Relaxed structures from a DFT study of C on Si's site at the Si core of the basal 90° Shockley partial in SiC (P63mc)

They can include metastable forms and reference structures, such as a clean host or a free molecule. Learned potentials proposed many of the starting structures, and made any amorphous part.

The defect in the dipole's cell (C449Si447, charge +2), relaxed in r2SCAN:
896
Lattice="19.5304 -20.1947 -1.4829 17.7455 20.1947 1.5496 0 0 12.3107" pbc="T T T"
C 7.009 -2.981 -0.084
Si 5.331 -2.255 -0.103
C 19.103 -17.968 -0.029
Si 20.906 -17.343 -0.031
C 15.693 -15.418 -0.007
C 20.985 -15.45 -0.008
Si 17.472 -14.793 -0.004
Si 22.78 -14.826 -0.003
C 17.501 -12.905 0.015
C 22.816 -12.921 0.023
Si 15.739 -12.273 0.017
Si 21.045 -12.285 0.022
Si 26.39 -12.316 0.045
C 10.43 -10.423 0.024
C 15.736 -10.397 0.033
C 21.053 -10.39 0.04
Si 13.964 -9.779 0.034
Si 19.274 -9.759 0.041
Si 24.619 -9.751 0.048
C 8.648 -7.956 0.005
Si 10.42 -7.358 0.038
C 31.802 -5.296 0.03
Si 6.934 -4.854 -0.033
Si 28.175 -4.605 0.046
C 33.722 -2.802 0
C 28.152 -2.645 0.024
Si 31.961 -2.143 -0.011
C 26.399 -10.396 0.051
C 13.941 -7.902 0.051
C 19.25 -7.863 0.059
C 24.614 -7.832 0.062
C 29.971 -7.821 0.052
Si 15.695 -7.258 0.06
Si 21.021 -7.233 0.063
Si 26.396 -7.188 0.064
C 10.411 -5.51 0.061
C 15.644 -5.375 0.083
C 20.968 -5.339 0.082
C 26.38 -5.263 0.076
Si 12.138 -4.819 0.084
Si 17.39 -4.728 0.087
Si 22.735 -4.699 0.088
C 12.083 -2.935 0.131
C 17.278 -2.835 0.109
C 22.624 -2.801 0.113
Si 15.48 -2.219 0.121
Si 20.791 -2.192 0.11
Si 26.26 -2.117 0.113
C 15.258 -0.334 0.148
C 20.587 -0.306 0.128
Si 18.771 0.323 0.122
Si 10.319 -2.408 0.156
C 26.053 -0.221 0.228
Si 13.427 0.279 0.196
Si 24.066 0.391 0.157
C 9.896 -0.574 0.452
C 8.308 -0.56 1.101
C 29.577 -0.077 1.167
C 4.433 -2.876 1.449
Si 7.888 -2.393 1.442
C 2.926 -0.318 1.415
Si 4.758 0.292 1.367
C 4.938 2.183 1.431
Si 6.779 2.767 1.438
Si 18.254 -17.327 1.514
C 23.658 -15.471 1.532
C 18.33 -15.438 1.531
Si 14.843 -14.766 1.537
Si 20.116 -14.809 1.534
Si 7.766 -7.352 1.538
C 7.778 -5.497 1.521
C 30.982 -2.728 1.536
Si 2.71 -2.214 1.453
Si 34.666 -2.184 1.533
Si 29.198 -2.037 1.472
C 34.872 -0.287 1.501
Si 36.686 0.336 1.508
Si 31.453 0.432 1.452
C 31.597 2.294 1.518
Si 33.383 2.9 1.525
Si 28.192 2.973 1.546
C 6.821 4.676 1.494
C 28.199 4.824 1.53
Si 10.43 10.437 1.544
C 15.798 12.314 1.532
C 21.1 12.282 1.534
Si 17.584 12.933 1.529
Si 22.872 12.886 1.535
Si 12.238 12.982 1.53
C 17.64 14.827 1.508
C 22.907 14.762 1.512
Si 14.095 15.49 1.507
Si 19.433 15.452 1.502
C 19.548 17.35 1.471
Si 17.807 17.996 1.474
C 14.86 -12.891 1.554
C 20.153 -12.911 1.556
C 25.489 -12.945 1.577
Si 13.095 -12.269 1.555
Si 18.387 -12.279 1.558
Si 23.714 -12.296 1.567
C 13.088 -10.408 1.568
C 18.389 -10.392 1.576
C 23.726 -10.389 1.583
Si 11.313 -9.808 1.566
Si 16.615 -9.763 1.577
Si 21.943 -9.755 1.583
Si 27.292 -9.75 1.594
C 11.301 -7.949 1.577
C 16.588 -7.875 1.595
C 21.928 -7.85 1.599
C 27.296 -7.818 1.6
Si 13.053 -7.298 1.592
Si 18.351 -7.243 1.601
Si 23.706 -7.213 1.603
Si 29.08 -7.178 1.593
C 13.018 -5.426 1.618
C 18.295 -5.355 1.621
C 23.667 -5.309 1.62
C 29.092 -5.238 1.581
Si 9.541 -4.919 1.602
Si 14.751 -4.752 1.627
Si 20.052 -4.716 1.625
Si 25.445 -4.651 1.623
Si 30.916 -4.651 1.569
C 19.936 -2.822 1.646
C 25.364 -2.74 1.647
Si 18.124 -2.203 1.649
Si 23.499 -2.17 1.65
C 10.511 2.085 1.648
C 15.943 2.202 1.646
C 21.263 2.228 1.633
C 26.454 2.374 1.636
Si 12.305 2.77 1.646
Si 17.703 2.839 1.634
Si 22.994 2.88 1.639
C 12.239 4.673 1.603
C 17.618 4.727 1.607
C 22.93 4.757 1.602
Si 8.628 5.287 1.561
Si 14.022 5.333 1.601
Si 19.38 5.367 1.602
Si 24.669 5.425 1.591
Si 29.954 5.449 1.55
C 8.637 7.221 1.555
C 13.993 7.242 1.577
C 19.342 7.258 1.58
C 24.649 7.29 1.573
C 29.956 7.311 1.563
Si 12.205 7.865 1.569
Si 17.559 7.881 1.576
Si 22.871 7.893 1.576
Si 28.184 7.918 1.563
C 12.207 9.782 1.551
C 17.551 9.773 1.556
C 22.859 9.762 1.561
Si 15.776 10.41 1.551
Si 21.09 10.396 1.555
Si 26.398 10.377 1.565
C 9.556 -3.089 1.666
C 14.651 -2.86 1.658
Si 12.866 -2.26 1.679
C 17.926 -0.317 1.662
C 23.279 -0.283 1.684
Si 16.107 0.309 1.677
Si 21.436 0.341 1.658
C 12.578 -0.378 1.761
Si 10.705 0.185 1.891
Si 26.685 0.54 1.877
Si 7.492 0.206 2.748
Si 28.865 0.58 2.823
C 5.616 -0.361 2.878
C 19.102 -17.968 3.05
Si 20.904 -17.344 3.047
Si 6.933 -4.854 3.045
C 7.008 -2.981 2.994
Si 5.33 -2.254 2.975
C 32.222 -0.256 2.994
Si 2.071 0.322 2.964
Si 34.04 0.357 3.034
C 7.685 2.105 2.968
C 2.239 2.213 2.986
Si 4.058 2.826 2.978
Si 5.932 5.332 3.034
C 14.97 14.848 3.048
C 20.286 14.808 3.046
Si 22.069 15.421 3.042
Si 16.776 15.467 3.043
C 16.887 17.367 3.019
C 20.985 -15.45 3.07
C 15.694 -15.421 3.07
Si 17.47 -14.796 3.074
Si 22.779 -14.827 3.075
C 17.502 -12.905 3.093
C 22.816 -12.921 3.1
Si 15.741 -12.27 3.096
Si 21.044 -12.285 3.099
Si 26.39 -12.316 3.123
C 10.429 -10.422 3.101
C 15.737 -10.395 3.112
C 21.053 -10.39 3.117
C 26.4 -10.396 3.129
Si 13.964 -9.777 3.112
Si 19.274 -9.758 3.119
Si 24.62 -9.749 3.126
C 8.647 -7.956 3.083
C 13.941 -7.901 3.129
C 19.251 -7.862 3.137
C 24.616 -7.829 3.139
C 29.972 -7.822 3.131
Si 10.419 -7.358 3.115
Si 15.695 -7.258 3.137
Si 21.022 -7.232 3.141
Si 26.399 -7.18 3.141
C 10.411 -5.51 3.139
C 31.806 -5.306 3.107
Si 28.18 -4.576 3.11
C 33.725 -2.804 3.076
C 28.176 -2.573 3.072
Si 31.961 -2.148 3.067
C 34.208 2.244 3.059
C 29.033 2.403 3.069
Si 9.546 2.692 3.139
Si 30.786 2.963 3.072
C 9.529 4.627 3.118
C 14.938 4.711 3.146
C 20.282 4.736 3.144
C 25.555 4.823 3.129
C 30.821 4.823 3.083
Si 11.322 5.297 3.132
Si 16.71 5.355 3.141
Si 22.033 5.382 3.139
Si 27.31 5.451 3.089
C 11.312 7.222 3.11
C 16.673 7.254 3.118
C 22 7.265 3.118
C 27.303 7.31 3.096
Si 9.532 7.865 3.094
Si 14.885 7.875 3.113
Si 20.221 7.884 3.115
Si 25.525 7.907 3.109
C 9.538 9.791 3.083
C 14.882 9.777 3.093
C 20.209 9.767 3.097
C 25.514 9.765 3.104
Si 13.104 10.42 3.087
Si 18.438 10.405 3.092
Si 23.739 10.384 3.098
C 13.123 12.337 3.07
C 18.456 12.301 3.071
C 23.74 12.255 3.079
Si 14.919 12.947 3.067
Si 20.234 12.918 3.069
C 15.644 -5.375 3.161
C 20.97 -5.338 3.159
C 26.385 -5.25 3.152
Si 12.137 -4.819 3.161
Si 17.391 -4.728 3.164
Si 22.737 -4.696 3.164
C 12.083 -2.935 3.208
C 17.278 -2.835 3.186
C 22.629 -2.797 3.185
Si 10.319 -2.408 3.234
Si 15.48 -2.219 3.198
Si 20.796 -2.19 3.183
Si 26.231 -2.079 3.196
C 15.258 -0.334 3.225
C 20.6 -0.304 3.194
Si 18.777 0.324 3.193
C 13.248 2.171 3.197
C 18.613 2.215 3.175
C 23.88 2.257 3.178
Si 15.021 2.819 3.18
Si 20.361 2.852 3.17
Si 25.578 2.969 3.172
C 25.865 -0.221 3.344
Si 13.428 0.279 3.273
Si 24.068 0.371 3.254
C 9.896 -0.574 3.53
C 8.308 -0.56 4.179
C 29.634 -0.195 4.388
Si 4.757 0.292 4.445
C 4.432 -2.876 4.527
Si 7.888 -2.393 4.519
Si 2.709 -2.214 4.532
C 2.924 -0.318 4.495
Si 31.417 0.395 4.53
C 4.937 2.183 4.509
Si 6.779 2.767 4.516
C 19.548 17.35 4.55
C 17.998 19.893 4.53
Si 18.25 -17.329 4.591
C 23.657 -15.471 4.61
C 18.33 -15.439 4.609
Si 14.841 -14.77 4.611
Si 20.115 -14.81 4.612
C 14.86 -12.892 4.63
C 20.153 -12.912 4.634
Si 13.096 -12.267 4.632
Si 18.387 -12.279 4.635
Si 23.714 -12.296 4.645
C 13.089 -10.406 4.647
Si 11.313 -9.809 4.645
Si 7.766 -7.352 4.616
C 7.778 -5.497 4.599
Si 30.922 -4.659 4.646
C 30.994 -2.754 4.616
Si 34.663 -2.184 4.612
Si 29.212 -2.054 4.584
C 34.863 -0.288 4.582
Si 36.679 0.336 4.587
C 31.597 2.279 4.591
Si 33.372 2.891 4.602
Si 28.174 3.027 4.618
C 6.821 4.676 4.572
C 28.187 4.867 4.624
Si 8.628 5.287 4.638
Si 29.955 5.458 4.625
C 8.637 7.221 4.633
C 29.958 7.32 4.641
Si 12.205 7.865 4.647
Si 28.183 7.919 4.641
C 12.207 9.782 4.628
C 17.551 9.773 4.634
C 22.858 9.764 4.639
Si 10.43 10.437 4.622
Si 15.776 10.41 4.629
Si 21.089 10.397 4.633
Si 26.397 10.378 4.643
C 15.797 12.314 4.609
C 21.099 12.283 4.612
Si 17.583 12.933 4.607
Si 22.871 12.886 4.613
Si 12.24 12.978 4.607
C 17.64 14.827 4.586
C 22.907 14.762 4.589
Si 14.096 15.488 4.585
Si 19.433 15.452 4.58
Si 17.807 17.996 4.553
C 25.489 -12.945 4.655
C 18.389 -10.392 4.653
C 23.726 -10.388 4.66
Si 16.615 -9.762 4.655
Si 21.943 -9.755 4.66
Si 27.292 -9.749 4.671
C 11.301 -7.949 4.655
C 16.588 -7.874 4.673
C 21.928 -7.85 4.677
C 27.295 -7.816 4.676
Si 13.053 -7.298 4.67
Si 18.351 -7.242 4.678
Si 23.706 -7.212 4.681
Si 29.077 -7.171 4.667
C 13.018 -5.426 4.696
C 18.295 -5.354 4.699
C 23.666 -5.309 4.697
C 29.089 -5.226 4.655
Si 9.541 -4.919 4.679
Si 14.751 -4.752 4.704
Si 20.052 -4.715 4.702
Si 25.444 -4.649 4.7
C 9.556 -3.089 4.744
C 14.652 -2.86 4.735
C 19.938 -2.82 4.72
C 25.357 -2.746 4.73
Si 18.125 -2.202 4.724
Si 23.489 -2.162 4.73
C 17.928 -0.316 4.734
Si 21.423 0.339 4.742
C 10.512 2.085 4.725
C 15.943 2.202 4.723
C 21.256 2.228 4.713
C 26.442 2.385 4.708
Si 12.305 2.77 4.723
Si 17.703 2.838 4.711
Si 22.989 2.878 4.711
C 12.239 4.673 4.68
C 17.619 4.726 4.684
C 22.928 4.758 4.68
Si 14.022 5.333 4.679
Si 19.381 5.366 4.679
Si 24.667 5.432 4.668
C 13.993 7.242 4.655
C 19.343 7.258 4.657
C 24.648 7.296 4.652
Si 17.559 7.881 4.654
Si 22.871 7.895 4.653
Si 12.866 -2.26 4.757
C 12.579 -0.378 4.839
C 23.231 -0.281 4.771
Si 16.108 0.31 4.752
Si 26.631 0.543 4.941
Si 10.705 0.185 4.969
Si 7.492 0.206 5.826
Si 28.826 0.55 5.904
C 5.617 -0.361 5.955
Si 2.067 0.322 6.043
C 7.686 2.105 6.046
C 19.098 -17.968 6.129
Si 20.903 -17.344 6.125
C 20.984 -15.451 6.148
C 15.692 -15.422 6.147
Si 6.934 -4.854 6.123
C 7.009 -2.981 6.071
Si 5.331 -2.255 6.053
Si 31.96 -2.151 6.146
C 32.217 -0.259 6.087
Si 34.025 0.355 6.118
C 2.238 2.213 6.064
C 34.206 2.242 6.137
C 29.019 2.391 6.128
Si 4.057 2.826 6.056
Si 30.777 2.951 6.132
Si 5.932 5.332 6.112
C 13.124 12.335 6.149
C 18.456 12.301 6.149
Si 14.918 12.947 6.146
Si 20.234 12.919 6.147
C 14.97 14.846 6.127
C 20.286 14.808 6.124
Si 22.068 15.421 6.12
Si 16.775 15.467 6.121
C 16.886 17.367 6.097
Si 17.469 -14.796 6.15
Si 22.779 -14.827 6.153
C 17.501 -12.906 6.171
C 22.815 -12.921 6.178
Si 15.741 -12.271 6.172
Si 21.044 -12.285 6.177
Si 26.39 -12.316 6.201
C 10.429 -10.424 6.182
C 15.737 -10.396 6.19
C 21.053 -10.39 6.195
C 26.4 -10.395 6.206
Si 13.964 -9.778 6.19
Si 19.273 -9.759 6.196
Si 24.62 -9.75 6.203
C 8.648 -7.956 6.161
C 13.941 -7.902 6.208
C 19.25 -7.863 6.214
C 24.615 -7.83 6.217
C 29.97 -7.818 6.209
Si 10.419 -7.358 6.193
Si 15.696 -7.258 6.215
Si 21.021 -7.232 6.218
Si 26.398 -7.181 6.218
C 10.412 -5.51 6.217
C 15.644 -5.375 6.239
C 20.968 -5.339 6.237
C 26.383 -5.255 6.229
C 31.806 -5.311 6.188
Si 12.138 -4.819 6.239
Si 17.391 -4.727 6.242
Si 22.735 -4.698 6.241
Si 28.176 -4.577 6.193
C 33.724 -2.806 6.156
C 28.167 -2.593 6.165
Si 9.546 2.692 6.216
Si 20.357 2.853 6.247
Si 25.569 2.975 6.236
C 9.529 4.627 6.195
C 14.938 4.711 6.223
C 20.281 4.737 6.222
C 25.552 4.829 6.208
C 30.818 4.818 6.156
Si 11.322 5.297 6.21
Si 16.711 5.355 6.218
Si 22.032 5.384 6.215
Si 27.303 5.47 6.171
C 11.312 7.223 6.188
C 16.673 7.253 6.196
C 22 7.266 6.196
C 27.299 7.323 6.18
Si 9.532 7.865 6.172
Si 14.885 7.875 6.191
Si 20.221 7.885 6.193
Si 25.522 7.912 6.189
C 9.537 9.791 6.161
C 14.882 9.776 6.171
C 20.209 9.767 6.175
C 25.512 9.769 6.183
Si 13.105 10.419 6.165
Si 18.438 10.405 6.17
Si 23.738 10.385 6.175
C 23.739 12.256 6.157
C 12.083 -2.935 6.286
C 17.28 -2.834 6.263
C 22.622 -2.801 6.263
Si 10.319 -2.408 6.311
Si 15.481 -2.219 6.275
Si 20.79 -2.189 6.262
Si 26.225 -2.084 6.272
C 15.26 -0.333 6.302
C 20.577 -0.304 6.274
Si 18.768 0.324 6.272
Si 24.04 0.37 6.325
C 13.248 2.171 6.274
C 18.61 2.215 6.253
C 23.872 2.259 6.256
Si 15.021 2.819 6.257
C 25.839 -0.225 6.427
Si 13.429 0.279 6.35
C 9.896 -0.575 6.607
C 8.308 -0.56 7.256
C 29.594 -0.189 7.539
Si 4.758 0.292 7.522
C 4.432 -2.876 7.604
Si 7.889 -2.393 7.597
Si 2.709 -2.214 7.609
C 2.925 -0.318 7.571
Si 31.387 0.398 7.607
C 4.937 2.183 7.587
Si 6.779 2.767 7.594
C 6.821 4.676 7.649
C 19.546 17.351 7.628
Si 17.803 17.997 7.632
C 17.99 19.893 7.61
Si 18.248 -17.328 7.669
C 23.658 -15.471 7.688
C 18.328 -15.44 7.687
Si 14.841 -14.769 7.686
Si 20.114 -14.81 7.69
C 14.859 -12.893 7.708
C 20.152 -12.912 7.712
C 25.489 -12.945 7.732
Si 13.094 -12.272 7.71
Si 18.386 -12.279 7.713
Si 23.714 -12.296 7.722
C 13.088 -10.41 7.726
C 18.389 -10.393 7.731
C 23.726 -10.388 7.738
Si 11.314 -9.809 7.723
Si 16.615 -9.763 7.733
Si 21.943 -9.755 7.738
Si 27.291 -9.749 7.749
C 11.302 -7.949 7.733
Si 7.767 -7.352 7.694
Si 13.053 -7.298 7.748
Si 29.076 -7.17 7.747
C 7.779 -5.497 7.676
C 29.086 -5.224 7.738
Si 30.918 -4.657 7.723
C 30.984 -2.752 7.697
Si 34.655 -2.184 7.692
Si 29.198 -2.052 7.678
C 34.846 -0.287 7.669
Si 36.672 0.337 7.669
C 31.59 2.278 7.665
Si 33.367 2.889 7.674
Si 28.175 3.026 7.674
C 28.186 4.864 7.7
Si 8.628 5.287 7.716
Si 24.667 5.43 7.746
Si 29.955 5.456 7.697
C 8.637 7.221 7.71
C 13.993 7.242 7.733
C 19.342 7.258 7.735
C 24.649 7.295 7.733
C 29.958 7.318 7.717
Si 12.205 7.866 7.724
Si 17.559 7.881 7.732
Si 22.871 7.894 7.732
Si 28.183 7.916 7.723
C 12.206 9.783 7.707
C 17.551 9.773 7.712
C 22.859 9.763 7.717
Si 10.429 10.439 7.699
Si 15.776 10.41 7.707
Si 21.089 10.397 7.711
Si 26.398 10.377 7.721
C 15.797 12.315 7.688
C 21.099 12.282 7.69
Si 17.583 12.933 7.685
Si 22.871 12.886 7.691
Si 12.24 12.977 7.686
C 17.639 14.828 7.665
C 22.907 14.762 7.667
Si 14.095 15.487 7.663
Si 19.432 15.453 7.658
C 16.588 -7.875 7.751
C 21.928 -7.851 7.754
C 27.295 -7.816 7.755
Si 18.351 -7.242 7.756
Si 23.705 -7.214 7.758
C 13.018 -5.426 7.774
C 18.295 -5.354 7.777
C 23.664 -5.311 7.775
Si 9.541 -4.919 7.757
Si 14.751 -4.752 7.782
Si 20.052 -4.715 7.78
Si 25.441 -4.656 7.775
C 9.556 -3.089 7.821
C 14.652 -2.859 7.813
C 19.937 -2.82 7.801
C 25.347 -2.754 7.803
Si 12.867 -2.26 7.834
Si 18.124 -2.201 7.804
Si 23.478 -2.167 7.805
C 17.925 -0.316 7.817
C 23.201 -0.285 7.84
Si 16.107 0.31 7.832
Si 21.402 0.339 7.816
C 10.512 2.085 7.803
C 15.942 2.203 7.801
C 21.252 2.229 7.792
C 26.438 2.389 7.775
Si 12.305 2.77 7.801
Si 17.702 2.839 7.789
Si 22.983 2.882 7.784
C 12.239 4.674 7.758
C 17.618 4.727 7.762
C 22.927 4.76 7.76
Si 14.022 5.333 7.756
Si 19.38 5.367 7.757
C 12.579 -0.377 7.916
Si 10.705 0.185 8.046
Si 26.601 0.55 7.992
Si 7.492 0.206 8.903
C 5.617 -0.361 9.032
Si 28.77 0.586 9.032
C 7.009 -2.981 9.149
Si 5.331 -2.255 9.13
Si 2.071 0.322 9.118
C 7.686 2.105 9.123
C 2.239 2.213 9.141
Si 4.058 2.826 9.134
C 19.1 -17.968 9.204
Si 20.905 -17.343 9.202
C 20.984 -15.45 9.225
C 15.69 -15.42 9.225
Si 17.47 -14.795 9.229
Si 22.779 -14.827 9.23
C 17.5 -12.906 9.249
Si 15.739 -12.274 9.25
C 8.648 -7.957 9.238
Si 6.934 -4.854 9.2
C 33.71 -2.797 9.238
Si 31.937 -2.149 9.229
C 32.155 -0.253 9.188
Si 34.013 0.36 9.207
C 34.197 2.244 9.216
C 29.026 2.4 9.192
Si 30.781 2.958 9.196
C 30.818 4.818 9.232
Si 5.932 5.332 9.19
Si 9.532 7.865 9.249
C 9.537 9.792 9.238
C 14.882 9.777 9.249
Si 13.104 10.42 9.244
Si 18.438 10.405 9.247
C 13.123 12.337 9.229
C 18.456 12.301 9.227
C 23.74 12.255 9.235
Si 14.918 12.948 9.225
Si 20.234 12.918 9.225
C 14.968 14.849 9.207
C 20.286 14.808 9.202
Si 22.069 15.421 9.197
Si 16.773 15.468 9.2
C 16.881 17.369 9.177
C 22.816 -12.921 9.256
Si 21.044 -12.285 9.254
Si 26.39 -12.316 9.278
C 10.43 -10.424 9.259
C 15.736 -10.398 9.268
C 21.053 -10.39 9.272
C 26.399 -10.396 9.284
Si 13.964 -9.779 9.268
Si 19.274 -9.759 9.274
Si 24.62 -9.75 9.281
C 13.941 -7.902 9.285
C 19.25 -7.863 9.292
C 24.616 -7.829 9.294
C 29.97 -7.82 9.285
Si 10.42 -7.358 9.271
Si 15.696 -7.258 9.293
Si 21.021 -7.232 9.296
Si 26.398 -7.182 9.296
C 10.412 -5.51 9.295
C 15.644 -5.375 9.316
C 20.968 -5.338 9.315
C 26.382 -5.25 9.308
C 31.801 -5.301 9.27
Si 12.138 -4.819 9.317
Si 17.391 -4.727 9.32
Si 22.735 -4.698 9.32
Si 28.176 -4.575 9.28
C 17.279 -2.835 9.342
C 22.623 -2.799 9.346
C 28.162 -2.561 9.263
Si 20.79 -2.189 9.343
Si 26.209 -2.107 9.342
C 18.61 2.215 9.333
C 23.874 2.259 9.332
Si 9.546 2.692 9.294
Si 15.021 2.819 9.335
Si 20.357 2.853 9.326
Si 25.574 2.973 9.298
C 9.529 4.627 9.273
C 14.938 4.711 9.301
C 20.28 4.737 9.301
C 25.555 4.819 9.292
Si 11.322 5.297 9.287
Si 16.71 5.355 9.296
Si 22.031 5.384 9.294
Si 27.314 5.442 9.258
C 11.312 7.223 9.265
C 16.673 7.254 9.274
C 21.999 7.265 9.274
C 27.304 7.302 9.266
Si 14.885 7.875 9.269
Si 20.22 7.885 9.271
Si 25.526 7.905 9.27
C 20.209 9.767 9.253
C 25.515 9.763 9.261
Si 23.74 10.383 9.253
C 12.083 -2.934 9.364
Si 10.319 -2.408 9.389
Si 15.48 -2.219 9.354
C 15.258 -0.333 9.381
C 20.582 -0.304 9.361
C 25.777 -0.247 9.45
Si 13.428 0.279 9.428
Si 18.768 0.324 9.355
Si 23.987 0.373 9.38
C 13.248 2.171 9.352
C 9.896 -0.574 9.685
C 8.308 -0.559 10.334
C 2.926 -0.318 10.648
Si 4.759 0.292 10.599
Si 18.254 -17.327 10.746
C 4.433 -2.877 10.681
Si 7.889 -2.393 10.674
Si 2.71 -2.214 10.686
C 34.865 -0.287 10.734
Si 36.682 0.337 10.74
Si 31.407 0.443 10.728
C 4.938 2.183 10.664
C 31.582 2.296 10.747
Si 6.78 2.767 10.671
C 6.821 4.676 10.727
C 17.64 14.828 10.742
C 22.907 14.761 10.745
Si 14.09 15.491 10.742
Si 19.433 15.452 10.736
C 19.547 17.35 10.705
Si 17.805 17.997 10.708
C 17.997 19.893 10.684
C 23.658 -15.471 10.765
C 18.33 -15.438 10.764
Si 14.838 -14.778 10.768
Si 20.116 -14.809 10.767
C 14.853 -12.901 10.786
C 20.152 -12.912 10.789
C 25.489 -12.945 10.81
Si 13.092 -12.273 10.787
Si 18.387 -12.279 10.79
Si 23.714 -12.296 10.8
C 13.088 -10.411 10.802
C 18.389 -10.392 10.809
C 23.726 -10.389 10.815
Si 11.314 -9.808 10.8
Si 16.615 -9.763 10.81
Si 21.943 -9.756 10.815
Si 27.291 -9.75 10.826
C 11.302 -7.949 10.81
C 16.588 -7.875 10.829
C 21.928 -7.85 10.832
C 27.295 -7.818 10.832
Si 7.767 -7.352 10.771
Si 13.053 -7.298 10.825
Si 18.351 -7.242 10.834
Si 23.705 -7.215 10.836
Si 29.078 -7.176 10.822
C 7.779 -5.497 10.754
C 29.086 -5.234 10.814
Si 9.541 -4.918 10.835
Si 30.907 -4.644 10.802
C 30.955 -2.713 10.781
Si 34.661 -2.183 10.766
Si 29.147 -2.032 10.823
Si 28.216 2.948 10.763
Si 33.376 2.898 10.755
C 12.239 4.674 10.836
C 17.618 4.727 10.84
C 22.927 4.759 10.838
C 28.196 4.801 10.8
Si 8.629 5.287 10.794
Si 14.022 5.333 10.834
Si 19.38 5.367 10.835
Si 24.667 5.427 10.826
Si 29.953 5.441 10.776
C 8.637 7.221 10.788
C 13.993 7.242 10.81
C 19.342 7.258 10.813
C 24.648 7.291 10.811
C 29.954 7.305 10.796
Si 12.205 7.866 10.802
Si 17.559 7.881 10.809
Si 22.871 7.893 10.81
Si 28.184 7.917 10.8
C 12.207 9.783 10.784
C 17.551 9.773 10.79
C 22.859 9.762 10.795
Si 10.43 10.438 10.777
Si 15.776 10.41 10.785
Si 21.09 10.396 10.788
Si 26.399 10.377 10.799
C 15.797 12.314 10.766
C 21.1 12.282 10.767
Si 17.583 12.933 10.762
Si 22.872 12.885 10.768
Si 12.238 12.98 10.766
C 13.018 -5.426 10.851
C 18.295 -5.355 10.854
C 23.665 -5.311 10.854
Si 14.751 -4.752 10.86
Si 20.052 -4.716 10.858
Si 25.442 -4.657 10.858
C 9.556 -3.089 10.899
C 14.652 -2.859 10.891
C 19.936 -2.821 10.88
C 25.355 -2.748 10.891
Si 12.866 -2.26 10.912
Si 18.124 -2.202 10.882
Si 23.485 -2.169 10.89
C 17.925 -0.316 10.896
C 23.234 -0.281 10.937
C 29.339 -0.074 10.89
Si 16.107 0.31 10.911
Si 21.414 0.34 10.906
Si 26.417 0.544 10.947
C 10.512 2.085 10.881
C 15.942 2.202 10.879
C 21.259 2.229 10.871
C 26.462 2.342 10.851
Si 12.305 2.77 10.879
Si 17.702 2.839 10.868
Si 22.987 2.884 10.864
C 12.579 -0.377 10.994
Si 10.705 0.185 11.124
Si 7.492 0.206 11.981
C 5.617 -0.361 12.11
C 32.224 -0.25 12.238
Si 2.072 0.322 12.195
C 29.217 0.647 12.222
C 7.686 2.105 12.201
C 2.24 2.213 12.218
Si 4.058 2.826 12.211
Si 34.046 0.358 12.27
C 29.036 2.15 12.285
C 34.204 2.245 12.291
Si 30.797 2.941 12.297
C 30.8 4.797 12.315
Si 5.933 5.332 12.267
Si 27.313 5.448 12.328
C 11.312 7.222 12.343
C 27.302 7.306 12.335
Si 9.532 7.865 12.327
Si 14.885 7.875 12.346
Si 20.22 7.885 12.349
Si 25.525 7.907 12.344
C 9.537 9.791 12.316
C 14.882 9.777 12.326
C 20.209 9.767 12.33
C 25.515 9.764 12.338
Si 13.104 10.42 12.321
Si 18.438 10.405 12.325
Si 23.74 10.383 12.331
C 13.123 12.338 12.306
C 18.457 12.301 12.304
C 23.74 12.255 12.312
Si 14.918 12.948 12.301
Si 20.234 12.918 12.302
C 14.969 14.849 12.282
C 20.287 14.807 12.279
Si 22.069 15.421 12.275
Si 16.775 15.467 12.277
C 16.884 17.368 12.252
C 13.248 2.171 12.43
C 18.612 2.215 12.41
C 23.89 2.262 12.407
Si 9.546 2.692 12.372
Si 15.02 2.819 12.413
Si 20.359 2.854 12.405
Si 25.59 2.962 12.416
C 9.529 4.627 12.351
C 14.938 4.711 12.379
C 20.281 4.737 12.378
C 25.561 4.811 12.36
Si 11.322 5.297 12.365
Si 16.71 5.355 12.374
Si 22.031 5.383 12.373
C 16.673 7.254 12.351
C 21.999 7.265 12.352
C 17.999 19.893 13.76
